Calculated properties

rev-vdW-DF2 gives adsorbed Rh(CH2CHCH) on Al/Rh-terminated RhAl(110) (remark: this method missed its lab check) a reaction energy of formation from solid rhodium, gaseous CH4 and gaseous H2 of 3.55 eV.